Simulation summary

Calculations on a sheet of Sb4SSeTe4 (-1% uniaxial strain along a shortest lattice vector) with DFT-r2SCAN yield a computed Eg^dir of 1.009 eV.

Calculations on Ta₃GeN in Cmcm with DFT-PBEsol yield an E_form of -0.74 eV per atom.

With PET-OMAD-S (machine-learned potential), we obtain for NbVReMoB₄ in Amm2 (+1% biaxial strain in the (100) plane, other dimensions held) an energy relative to the unstrained structure of 3.783 meV atom⁻¹ and an average in-plane stress (tensile positive) of 5.947 GPa.

Calculations on Hf₃CoO in Cmcm with DFT-r2SCAN yield a volume per atom of 15.3 Å³ per atom.